{"compound": "zinc-blende GaSb", "space_group": "F-43m", "system": "Si on Sb's site next to a vacancy of Sb, charge 0", "method": "r²SCAN", "Bader charge of one Ga atom 4.4 Å from the defect center [e]": 0.27, "Bader charge of one Sb atom 4.8 Å from the defect center [e]": -0.32, "Bader charge of one Sb atom 4.9 Å from the defect center [e]": -0.32, "Bader charge of one Sb atom 5.5 Å from the defect center [e]": -0.29, "Bader charge of one Sb atom 5.6 Å from the defect center [e]": -0.31, "average net Bader charge of 2 antimony atoms at a distance of 5.7 Å from the defect centre [e]": -0.32}
{"compound": "Al(N(CH₃)₂)F* → Al(N(CH₃)₂)* + F* on the Al-terminated D0_23-ZrAl₃(110) surface", "method": "RPBE//rev-vdW-DF2", "activation barrier relative to the adsorbed reactant [eV]": 0.71}
{"compound": "Ni2Al3", "space_group": "P-3m1", "system": "dissolved Hf, rich limits set by the pure elements or spontaneous vacancies, ignoring other compounds", "method": "PBEsol on r2SCAN geometries", "remark": "the same calculation in r2SCAN missed its lab check; this route is in doubt", "equilibrium activation energy Q for diffusion via Al vacancies in the Ni-rich limit, measured from its lowest-energy site [eV]": 2.53, "equilibrium activation energy for diffusion by the Al vacancy mechanism, relative to its most stable site (Al-rich limit) [eV]": 3.57}
{"compound": "Si nitride Si-N scission by HF (Si(NH₂)₃-NH₂ cluster, aqueous phase)", "system": "no additional explicit waters, 1 M etchant, associative alternative to the lowest path found", "method": "PBE0-D3(BJ)/SMD//B3LYP-D4", "remark": "this method missed its lab check; ωB97M-V's Si-N barriers are far below those from measured etch rates", "Gibbs free energy of activation ΔG‡ at 25 °C for the greatest climb from the reactants or any previously reached minimum [kJ mol⁻¹]": 43.6}
{"compound": "ZrN", "space_group": "Fm3̄m, no. 225", "system": "interstitial Os (Osᵢ) diffusion", "method": "RPBE on r2SCAN geometries", "remark": "not checked against measurements", "Em (3D) [eV]": 0.37, "highest saddle-point energy along the Os diffusion path relative to bulk Os [eV]": 9.91, "energy cost of the true interstitial over the most stable form, where it replaces a host atom on its site [eV]": 0.00, "diffusion barrier between interstitial sites, excluding paths that rest on a host atom's site [eV]": 0.37}
{"compound": "Mo-for-Si substitution at the (113) twin interface in TiSi₂ with the C54 structure", "system": "0.72 nm² of boundary area per solute atom, cell axes in order of increasing length a, b, c", "method": "RPBE", "remark": "not checked against measurements; the fracture surfaces are metastable; may depend strongly on the coverage", "Rice-Wang change in work of separation per solute atom, solute at its most stable site on either fracture surface (negative if embrittling) [eV]": 0.65}
{"compound": "amorphous Ga-Zn oxide (Ga:Zn = 1:5)", "system": "O atom (neighbours Zn at 1.92 Å (which has 4 O), Zn at 1.95 Å (4 O), Zn at 2.05 Å (3 O), Zn at 2.05 Å (4 O); 3.59 Å from the defect) at an O vacancy holding one H (charge -1; as H on metal; the missing O was bonded to 4 Zn; nearest metals Zn at 1.9 Å, Zn at 2.0 Å, Zn at 2.1 Å, Zn at 2.2 Å and Zn at 3.4 Å)", "method": "HSE06 ΔSCF on r2SCAN geometries", "remark": "not checked against measurements; a learned potential made the glass; it may ionize in a larger cell; metals trap two of the electrons, and in HSE06 such forms are almost never as stable as charge +1; without the cell's charged background, about 0.2 eV higher per unit of positive charge", "O 1s core-level binding energy shift relative to the O average in the defect-free film [eV]": -0.53}
{"compound": "bare (110) face of AlAs", "system": "reaction NH3(g) → NH2* + H* (dissociative adsorption; NH2 goes to the Al atom and H to the As atom) at two bonded surface atoms (bare Al and bare As), 1.36 nm² surface cell", "method": "HSE06-D3(BJ)//r2SCAN+rVV10", "remark": "its k-points omit Γ, so the gap may be too wide", "calculated thin-slab band gap including surface states before the reaction [eV]": 2.20, "highest occupied orbital energy E_HOMO of the unreacted slab (vacuum level at zero) [eV]": -6.00, "energy of the slab's lowest unoccupied state relative to the vacuum level before reaction [eV]": -3.80, "calculated energy gap of the thin slab including surface states at the reaction's saddle point [eV]": 2.27, "calculated final-state thin-slab band gap (products adsorbed, surface states included) [eV]": 2.30}
{"compound": "α-cristobalite SiO₂(101) with 4.9 ≡Si-OH per nm² (one OH per surface Si bearing it)", "system": "etch step (*O)2(*S)SiF + HF(g) + NH3(g) → (*O)(*S)SiF2 + *OH + NH3(g) (HF breaking the Si-O back bond, with NH3 as the proton's relay; S in place of one of the site's O neighbours), surface unit cell of 1.63 nm²", "method": "ωB97M-V//r2SCAN+rVV10 with a CCSD(T) cluster correction", "remark": "not checked against measurements; a better way to the gas may need less; the product is barely a minimum", "E_des(product) [eV]": 0.47}
{"compound": "reaction Al(CH3)3* → Al(CH3)2* + CH3* on Al-terminated RuAl(100) precovered with 3.1 (Cp) per nm²", "system": "1.61 nm² surface supercell", "method": "optB88-vdW//rev-vdW-DF2", "remark": "this method puts whole depositions too far uphill; an adsorbed state may be short-lived", "ΔE_rxn (species adsorbed separately) [eV]": 0.18}
{"compound": "cubic Y₂O₃", "space_group": "Ia3̄, no. 206", "system": "O interstitial paired with an O interstitial, charge +1, spin 1/2, about C1 symmetry, nucleus: O with 4 Y at 2.22 to 2.35 Å, 2.95 Å from the atom with the most spin", "method": "PBEsol on HSE06 geometries", "¹⁷O Fermi contact term [MHz]": -1.89, "uniaxial hyperfine constant b of the oxygen-17 nucleus (A∥ = a + 2b) [MHz]": -4.48, "electric quadrupole interaction constant eQV_zz/h of O-17 [MHz]": 0.85, "local spin population from Voronoi analysis [electrons]": 0.028}
{"compound": "polar orthorhombic (Pca21) ZrO2 with La on 6.25% of the cation sites and H on 3.12% of the anion sites", "system": "stress-free, one quasi-random Zr30La2O62H2 cell, uniform polarization reversal with oxygen crossing the cation planes, through Pbcm", "method": "LDA", "remark": "the same calculation in r2SCAN+rVV10 missed its lab check; real films switch at far lower fields", "Ec (intrinsic, max. path slope, forward) [MV/cm]": 14.4, "intrinsic coercive field from max. dE/dP along the path, backward switching [MV/cm]": 14.4}
{"compound": "Ni₂Si", "space_group": "Pnma, no. 62", "system": "In diffusion via vacancies, at a Ni lattice site with a paired Ni vacancy, cell axes ordered b < a < c", "method": "r²SCAN", "Bader charge on In at the saddle point [e]": 0.64, "In magnetic moment at the saddle point [μ_B]": 0, "saddle-point relaxation volume [Å3]": 11.5, "minimum In-Ni distance at the transition state [angstrom]": 2.55, "minimum In-Si distance at the transition state [angstrom]": 2.57}
{"compound": "amorphous In₂O₃ (a-In₂O₃)", "system": "O atom (neighbours In at 2.06 Å (which has 5 O), In at 2.08 Å (5 O), In at 2.08 Å (5 O); 2.52 Å from the defect) at an O vacancy (charge +2; the missing O was bonded to 4 In; nearest metals In at 2.4 Å, In at 2.4 Å, In at 2.4 Å, In at 2.5 Å and In at 3.1 Å)", "method": "r²SCAN", "remark": "not checked against measurements; a learned potential made the glass; without the cell's charged background, about 0.2 eV higher per unit of positive charge; with the core hole its sign may differ", "initial-state ΔBE(O 1s) vs. the O mean in the defect-free film [eV]": 0.12, "initial-state O 1s core-level binding energy shift relative to the same atom in the defect-free structure [eV]": 0.65}
{"compound": "HCOOH(ads) → COOH(ads) + H(ads) on Ru(101̄5) with 1.2 nm⁻² of preadsorbed 2,3-dimethylbutadiene", "system": "1.69 nm² cell, dmbd: 2,3-dimethylbutadiene", "method": "rev-vdW-DF2", "remark": "this method missed its lab check on clean surfaces' barriers", "Ea,rev (from separately adsorbed products) [eV]": 1.09}
{"compound": "thermal Cu ALD on Cu(111) using Cu(P(CH₃)₃)(acac) followed by H₂O", "system": "doses: 10 Pa for 2 s then 100 Pa for 10 s, with 5 s purges, acac: acetylacetonate", "method": "a mean-field microkinetic model on r2SCAN+rVV10//rev-vdW-DF2 (worse than guessing on published processes)", "remark": "this model missed its lab check; the model has no sink for the precursor's carbon, so any that stays limits growth; saturation is unsure, as dense layers rebuild the surface; unlimited, CVD-like growth from an endless supply of gas, with solid C favoured; not yet steady", "net Cu GPC at 100 °C [atoms/nm²]": 1400}
{"compound": "anatase TiO₂", "system": "Co substituting for Ti, charge +1, spin 1, about Cs symmetry, nucleus: Ti with 6 O at 1.94 to 2.00 Å, 3.01 Å from the atom with the most spin", "method": "r2SCAN on HSE06 geometries", "remark": "not checked against measurements; a lower, rearranged state exists", "e²qQ/h of ⁴⁷Ti [MHz]": 7.76}
{"compound": "AlN(0001) with 0.75 F per top-layer Al atom", "system": "Cl atom (bonded to Zr; one of 2 alike) of intact adsorbed ZrCl4, adsorption density 1.00 nm⁻²", "method": "PBEsol ΔSCF on r2SCAN+rVV10 geometries", "remark": "not checked against measurements; the slab has an unscreened polarization field; a bond of the surface opens", "EB(Cl 2p3/2) − EB(Cl 2p3/2, Cl bonded to Zr in ZrCl₄ gas) [eV]": -1.09}
{"compound": "layered hexagonal Al₀.₆₇Sc₀.₃₃N alloyed with Mg and Si (8.33% and 8.33% of the cation sublattice, respectively), flat layers imposed", "system": "relaxed lattice parameters and positions (zero stress), one Al₂₄Sc₁₆Si₄Mg₄N₄₈ SQS, no configurational averaging", "method": "r2SCAN+rVV10", "remark": "not checked against measurements", "ΔE relative to wurtzite [meV per formula unit]": 86.9}
{"compound": "fluorinated rutile SnO2(110), with 9.3 F per nm²", "system": "reaction Sn(THF)* + 4 F* → Sn vacancy + SnF4(THF)(g) at a top Sn atom (originally bonded to 5 O and 1 F), 1.29 nm² cell", "method": "r2SCAN+rVV10", "remark": "not checked against measurements; a state may be metastable; sensitive to the slab's thickness", "desorption energy (E_des) of the etch product [eV]": 4.18}
{"compound": "a-InGaZnO (In:Ga:Zn = 1:1:2)", "system": "Zn atom (neighbours O at 1.94, 1.96, 2.06 and 2.14 Å; nearest metal Zn at 2.86 Å), defect-free quenched configuration #7", "method": "r²SCAN", "remark": "not checked against measurements; a learned potential made the glass", "initial-state ΔBE(Zn 1s) vs. the Zn mean in the defect-free film [eV]": 0.14}
{"compound": "otherwise clean GaAs(111)A-2×2", "system": "reaction PH3(g) + Cl* → PH2* + HCl(g) (exchange with a surface group; the molecule's H atom bonds to the surface group's Cl atom, and the rest of the molecule stays on the surface) at a surface Ga atom, a neighbouring As bears H, 1.66 nm² cell", "method": "r2SCAN+rVV10", "ΔZPE_ads before reaction [eV]": 0.07, "zero-point vibrational energy (ZPVE) correction to the reaction energy between separated reactants and separated products [eV]": -0.04}
{"compound": "H-saturated Ge(100)-2×1 (two H per dimer, one on each Ge)", "system": "band of the symmetric C-H stretch of CH3 bonded to C (one mode per cell) at the reacting site after the step Ge-H* + Hf(NEtMe)4 → Ge-NEtMe* + HfH(NEtMe)3, 1.3 nm² supercell", "method": "r2SCAN+rVV10", "remark": "the product may have lower forms", "harmonic vibrational frequency [1/cm]": 3020, "Morse-corrected vibrational frequency [1/cm]": 2890, "harmonic freq. (deuterated, H → D) [1/cm]": 2170}
{"compound": "Ge on Si's site near the interface of SiO2 on Si0.75Ge0.25(001) strained to Si", "system": "3.0 Å into the amorphous SiO2 from interface 1, at a site bonded to 4 O, Fermi level at the VBM of Si0.75Ge0.25, against Ge and Si", "method": "HISS", "remark": "one site in one model; not checked against measurements", "defect formation energy E_f for q = 0 [eV]": 3.97}